Computed values

We ran transition-state theory on r2SCAN+rVV10 on the reaction Y-O-H* + ZnEt2 → Y-O-ZnEt* + C2H6 (next cycle's ligand exchange; following O-H* + YCp3 → O-Y(C5H5)2* + CpH and then O-Y(C5H5)2* + H2O → O-Y(C5H5)(OH)* + CpH and then O-Y(C5H5)(OH)* + H2O → O-Y(OH)2* + CpH; the grafted Y is bonded to three O and one OH of the surface) on α-cristobalite SiO2(101) with a single-silanol surface concentration of 4.9 × 10¹⁴ cm⁻² (1.63 nm² cell) (remark: this method missed its lab check on barriers; a surface group had already gained or lost an atom, unlike in the equation; the reference surface relaxed to a lower form; the starting fragment isn't quite the equation's) and found that its lg(k/s⁻¹) for passage over the barrier from the adsorbed state at 400 °C is 3.8.